intermetallic RhLiZnGa in No. 6, uniaxially strained by +1.5% along [001]
functional: r²SCAN
remark: doubtful: the cell may not be fully relaxed
maximum first-shell bond length around rhodium: 3.265 angstrom